Computed values

| Formula | Case | Functional | Remark | Result |
|---|---|---|---|---|
| bare Ru(0001) slab | C atom (in C10H9Ru; bonded to H, 2 C and Ru, and to Ru of the surface; one of 2 alike) of the adsorbed product of the step RuCp2 → C10H9Ru* + H* (RuCp2 dissociates at a C-H bond of a ring), θ = 0.99 nm⁻² | PBEsol ΔSCF on r2SCAN+rVV10 geometries | its lab check passed, but had no case like this; the product may have lower forms | C 1s binding energy (referenced to the Fermi level, calibrated to one measured line) 284.58 eV |
| bare Cu(111) slab | Zn atom (in C2H5Zn; bonded to C, and to 3 Cu of the surface) of reacted ZnEt2 (split into C2H5Zn (on Cu) and C2H5 (on Cu)), θ = 0.67 nm⁻² | PBEsol ΔSCF on r2SCAN+rVV10 geometries | its lab check passed, but had no case like this; its calibration, in a metal, may not carry over; other products may be lower | Zn 2p3/2 binding energy (referenced to the Fermi level, calibrated to one measured line) 1021.26 eV |